Calculated properties

When ordered Cd0.5Zn0.5Se0.5Te0.5 in Pm (+2% (001) biaxial strain) is calculated with PBEsol+D3, the harmonic average of the effective mass of holes over crystal directions is 0.178 m_e.